{"formula": "diamond-cubic Ge", "sg": "Fd-3m", "case": "interstitial Ge, in its lowest form at each charge", "xc": "HSE06", "principal value of the isotropic elastic dipole tensor, P, for q = +2 and E_F = E_VBM (positive = expansive) [eV]": 11.1}